First-principles data

[DFT (r2SCAN)] monoclinic zirconia (P21/c, monoclinic), Al_Zr, defect charge of -1: distance from Al to O (the 7th nearest O) = 2.83 Å, stretching force constant between Al and O (the 7th nearest O) = -1.6 eV/Å²